DFT results

Q: What does r2SCAN+D3(BJ)-ATM give for Al2PSb [Pmc21] (-1.2% uniaxial strain along [001])?
A: The computed band gap is 1.2 eV.